Simulation summary

When the etch step (*O)3SiCl + H2O(g) → (*O)2SiCl(OH) + *OH (H2O breaking the Si-O back bond) on α-cristobalite SiO2(101) with 4.9 single silanols per nm² (1.63 nm² cell) is calculated with r2SCAN+rVV10, the calculated energy gap E$_{g}$ of the thin slab with its surface states prior to the reaction is 6.64 eV, the calculated electronic band gap of the thin slab in the transition structure, with surface states included is 6.14 eV and the calculated band gap of the thin slab with adsorbed products, including surface states is 6.42 eV.